Calculated properties

[MACE-MPA-0 (machine-learned potential)] Y6Fe3Cu (#147): formation energy = 0.09 eV/atom
[SevenNet-0 (machine-learned potential)] ordered Zn0.5Cd0.5Ni2O4 (#216): highest Gamma-point phonon wavenumber of the calculated cell = 545.0 cm⁻¹
[HSE06@PBE] ordered In0.75Ga0.25Se0.5S0.5 (#6), point defect Ge_Ga, 1/4 substitution: calculated maximum gap around the Fermi energy = 1.065 eV, calculated ε(lowest unoccupied) − ε(highest occupied) = 0.454 eV, net spin magnetization integrated over the cell = 0.997 μB, highest spin moment of any atom = 0.128 μB
[HSE06@PBE] tantala (#65), (010) surface plane, 13.1 Å thin film: ionisation energy = 6.82 eV